Calculated properties

Task: estimate the DFT-r2SCAN result for a Zn atom (neighbours O at 1.91, 1.97, 2.04 and 2.12 Å; nearest metal Ga at 3.00 Å; 7.98 Å from the defect) at an O vacancy holding one H (charge 0; as H on metal; the missing O was bonded to 3 In and 1 Zn; nearest metals In at 2.1 Å, Zn at 2.3 Å, In at 2.5 Å, In at 2.8 Å and Ga at 3.0 Å) in amorphous InGaZnO4 (remark: not checked against measurements; a learned potential made the glass; the isotropic part lacks core polarization; this form is never the stable one in HSE06).
Answer: isotropic ⁶⁷Zn hyperfine coupling constant 23.4 MHz, ⁶⁷Zn HFC tensor principal value of least magnitude 22.2 MHz, intermediate-magnitude principal value of the ⁶⁷Zn hyperfine tensor 22.4 MHz and principal ⁶⁷Zn hyperfine coupling constant of largest magnitude 25.6 MHz

Task: estimate the HSE06 on r2SCAN geometries result for a Zn atom (neighbours O at 1.90, 1.91, 2.04 and 2.06 Å; nearest metal Zn at 2.65 Å; 3.97 Å from the defect) at an O vacancy holding one H (charge 0; as H on metal; the missing O was bonded to 2 Ga and 2 Zn; nearest metals Ga at 1.8 Å, Zn at 2.6 Å, Zn at 2.8 Å, Zn at 3.3 Å and Ga at 3.4 Å) in amorphous gallium zinc oxide with an atomic Ga:Zn ratio of 1:2 (remark: not checked against measurements; a learned potential made the glass; the isotropic part lacks core polarization; this form is never the stable one in HSE06).
Answer: isotropic ⁶⁷Zn hyperfine coupling constant 6.0 MHz, ⁶⁷Zn HFC tensor principal value of least magnitude 5.4 MHz, intermediate-magnitude principal value of the ⁶⁷Zn hyperfine tensor 5.5 MHz and principal ⁶⁷Zn hyperfine coupling constant of largest magnitude 7.1 MHz

Task: estimate the LAK on r2SCAN geometries result for a Zn atom (neighbours O at 1.93, 1.97 and 2.06 Å; nearest metal Ga at 2.97 Å; 1.91 Å from the defect) at an O vacancy (charge +1; the missing O was bonded to 1 Ga and 3 Zn; nearest metals Ga at 1.8 Å, Zn at 1.9 Å, Zn at 2.3 Å, Zn at 2.7 Å and Zn at 3.0 Å) in amorphous In-Ga-Zn-O (In:Ga:Zn = 1:3:6) (remark: not checked against measurements; a learned potential made the glass; the isotropic part lacks core polarization; this form is never the stable one in HSE06).
Answer: isotropic ⁶⁷Zn hyperfine coupling constant 116 MHz, ⁶⁷Zn HFC tensor principal value of least magnitude 106 MHz, intermediate-magnitude principal value of the ⁶⁷Zn hyperfine tensor 110 MHz and principal ⁶⁷Zn hyperfine coupling constant of largest magnitude 133 MHz

Q: What does LAK on r2SCAN geometries give for a Zn atom (neighbours O at 1.83, 1.91 and 2.09 Å; nearest metal Ga at 2.79 Å; 1.91 Å from the defect) at an O vacancy (charge +1; the missing O was bonded to 1 Ga and 3 Zn; nearest metals Ga at 1.7 Å, Zn at 1.9 Å, Zn at 2.5 Å, Zn at 2.7 Å and Ga at 3.2 Å) in amorphous gallium zinc oxide with an atomic Ga:Zn ratio of 1:5 (remark: not checked against measurements; a learned potential made the glass; the isotropic part lacks core polarization; this form is never the stable one in HSE06)?
A: The isotropic ⁶⁷Zn hyperfine coupling constant is 18.5 MHz, the ⁶⁷Zn HFC tensor principal value of least magnitude is 8.5 MHz, the intermediate-magnitude principal value of the ⁶⁷Zn hyperfine tensor is 15.7 MHz and the principal ⁶⁷Zn hyperfine coupling constant of largest magnitude is 31.3 MHz.

Q: What does LAK on r2SCAN geometries give for a Zn atom (neighbours O at 1.92, 1.94, 2.08 and 2.30 Å; nearest metal Ga at 2.79 Å; 5.45 Å from the defect) at an O vacancy holding one H (charge 0; as H on metal; the missing O was bonded to 2 Ga and 1 Zn; nearest metals Zn at 1.8 Å, Ga at 1.9 Å, Zn at 2.5 Å, Ga at 2.8 Å and Ga at 3.3 Å) in amorphous gallium zinc oxide with an atomic Ga:Zn ratio of 1:1 (remark: not checked against measurements; a learned potential made the glass; the isotropic part lacks core polarization; this form is never the stable one in HSE06)?
A: The isotropic ⁶⁷Zn hyperfine coupling constant is 5.0 MHz, the ⁶⁷Zn HFC tensor principal value of least magnitude is -3.5 MHz, the intermediate-magnitude principal value of the ⁶⁷Zn hyperfine tensor is 5.9 MHz and the principal ⁶⁷Zn hyperfine coupling constant of largest magnitude is 12.5 MHz.

Task: estimate the DFT-r2SCAN result for a Zn atom (neighbours O at 1.86, 1.96 and 2.13 Å; H at 1.67 Å; nearest metal Ga at 2.68 Å; 1.67 Å from the defect) at interstitial H (charge 0; as H on metal; nearest metals Zn at 1.7 Å, Zn at 1.7 Å, Zn at 3.3 Å, Ga at 3.4 Å and In at 3.5 Å) in amorphous In-Ga-Zn oxide (In:Ga:Zn = 1:1:4) (remark: a learned potential made the glass; the structure isn't a minimum in HSE06; the isotropic part lacks core polarization; this form is never the stable one in HSE06).
Answer: isotropic ⁶⁷Zn hyperfine coupling constant -8.9 MHz, ⁶⁷Zn HFC tensor principal value of least magnitude 7.6 MHz, intermediate-magnitude principal value of the ⁶⁷Zn hyperfine tensor -12.4 MHz and principal ⁶⁷Zn hyperfine coupling constant of largest magnitude -21.9 MHz

Q: What does LAK on r2SCAN geometries give for a Zn atom (neighbours O at 1.89, 1.95 and 1.96 Å; nearest metal Ga at 2.77 Å; 1.9 Å from the defect) at an O vacancy (charge +1; the missing O was bonded to 1 In, 1 Ga and 2 Zn; nearest metals Ga at 1.9 Å, Zn at 1.9 Å, In at 2.1 Å, Zn at 2.4 Å and In at 3.3 Å) in amorphous In-Ga-Zn oxide (In:Ga:Zn = 1:1:2) (remark: not checked against measurements; a learned potential made the glass; it may ionize in a larger cell; the isotropic part lacks core polarization; this form is never the stable one in HSE06)?
A: The isotropic ⁶⁷Zn hyperfine coupling constant is 34.5 MHz, the ⁶⁷Zn HFC tensor principal value of least magnitude is 26.9 MHz, the intermediate-magnitude principal value of the ⁶⁷Zn hyperfine tensor is 28.6 MHz and the principal ⁶⁷Zn hyperfine coupling constant of largest magnitude is 48.1 MHz.

Task: estimate the HSE06 on r2SCAN geometries result for a Zn atom (neighbours O at 1.89, 1.89 and 1.92 Å; H at 1.77 Å; nearest metal Zn at 2.79 Å; 1.77 Å from the defect) at interstitial H (charge 0; as H on metal; nearest metals Zn at 1.8 Å, Zn at 1.8 Å, Zn at 1.8 Å, In at 2.9 Å and Zn at 3.3 Å) in amorphous In-Ga-Zn-O (In:Ga:Zn = 5:1:6) (remark: a learned potential made the glass; the structure isn't a minimum in HSE06; the isotropic part lacks core polarization; this form is never the stable one in HSE06).
Answer: isotropic ⁶⁷Zn hyperfine coupling constant -34.9 MHz, ⁶⁷Zn HFC tensor principal value of least magnitude -22.0 MHz, intermediate-magnitude principal value of the ⁶⁷Zn hyperfine tensor -36.1 MHz and principal ⁶⁷Zn hyperfine coupling constant of largest magnitude -46.6 MHz

Q: What does DFT-r2SCAN give for a Zn atom (neighbours O at 1.95, 1.98 and 2.01 Å; nearest metal Zn at 2.88 Å; 1.91 Å from the defect) with the most spin in its sphere at an O vacancy (charge +1; the missing O was bonded to 4 Zn; nearest metals Zn at 1.9 Å, Zn at 2.1 Å, Zn at 2.3 Å, Zn at 2.4 Å and Zn at 3.4 Å) in amorphous indium zinc oxide with an atomic In:Zn ratio of 1:3 (remark: not checked against measurements; a learned potential made the glass; the structure isn't a minimum in HSE06; it may ionize in a larger cell; the isotropic part lacks core polarization; this form is never the stable one in HSE06)?
A: The isotropic ⁶⁷Zn hyperfine coupling constant is 263 MHz, the ⁶⁷Zn HFC tensor principal value of least magnitude is 254 MHz, the intermediate-magnitude principal value of the ⁶⁷Zn hyperfine tensor is 256 MHz and the principal ⁶⁷Zn hyperfine coupling constant of largest magnitude is 278 MHz.

Q: What does DFT-r2SCAN give for a Zn atom (neighbours O at 1.93, 2.02, 2.03 and 2.32 Å; H at 1.82 Å; nearest metal Ga at 2.96 Å; 1.82 Å from the defect) at an O vacancy holding one H (charge 0; as H on metal; the missing O was bonded to 1 In, 1 Ga and 1 Zn; nearest metals Zn at 1.8 Å, Ga at 1.8 Å, In at 2.5 Å, Ga at 3.1 Å and Zn at 3.2 Å) in amorphous In-Ga-Zn-O (In:Ga:Zn = 1:3:2) (remark: not checked against measurements; a learned potential made the glass; the isotropic part lacks core polarization; this form is never the stable one in HSE06)?
A: The isotropic ⁶⁷Zn hyperfine coupling constant is 29.8 MHz, the ⁶⁷Zn HFC tensor principal value of least magnitude is 27.4 MHz, the intermediate-magnitude principal value of the ⁶⁷Zn hyperfine tensor is 28.3 MHz and the principal ⁶⁷Zn hyperfine coupling constant of largest magnitude is 33.7 MHz.